We ran hybrid DFT (HSE06) on As1 In1 S1 Zn1 (R3m, no. 160) and found that its calculated band-gap energy is 0.94 eV.